DFT results

r2SCAN+rVV10 predicts that Ca4(CN2)N2 in Pnma has a bulk modulus K of 73 GPa.